## bare α-Al2O3(0001), surface Al atom (bonded to 3 O, and to N of the adsorbate; 0.3 Å above the adsorbate-free surface's top heavy atom) beside intact adsorbed MeNH2, coverage 0.73 per nm²
r2SCAN ΔSCF on r2SCAN+rVV10 geometries results
Al 2p3/2 binding energy shift relative to the substrate peak: -0.40 eV
initial-state component of the Al 2p3/2 binding energy shift with respect to the substrate line: -0.81 eV
core-hole screening contribution to the Al 2p3/2 BE shift relative to the substrate signal: 0.41 eV